Calculated properties

* ZrLu2Mg2 (I4/mmm): HSE06 calculated band gap 0.00 eV
* PdPtFeTa (I-4m2): HSEsol calculated band gap 0.00 eV
* Ta4WMoCu2 (Amm2): HSE12s+SOC calculated band gap 0.00 eV
* Be4Si3CN8 (C2): rMS-RPBEl volume 8.2 Å³ per atom